Formula & Space group & Case & Theory & Result \\
\hline
L21 ScNi$_2$Al & - & (110) face, film thickness 4.2 Å & MACE-MPA-0 (machine-learned potential) & specific surface energy 1.25 J m⁻² \\
MgLa$_2$N$_2$ & I4/mmm & - & PET-OMat-S (machine-learned potential) & wavenumber of the lowest-lying optical phonon at the Brillouin zone centre (negative if imaginary) 93.39 cm-1 \\
VNiP & P$\bar{6}$2m & neutral vacant vanadium site ($\mathrm{Va_{V}}$), 27-atom supercell, referenced to the pure elements & SevenNet-l3i5 (machine-learned potential) & defect formation enthalpy ΔH$_f$ 0.97 eV \\
HfTiF$_6$ & Fm$\bar{3}$m & O atom occupying a F lattice site ($\mathrm{O_{F}}$), with 16.7% oxygen & PBEsol & DOS near E$_F$ (about ±0.4 eV) 0.298 states/eV per atom; spin polarisation near the Fermi level 91.00 %; total magnetization of the cell 1 Bohr magnetons; largest local magnetic moment (spin contribution) 0.675 Bohr magnetons \\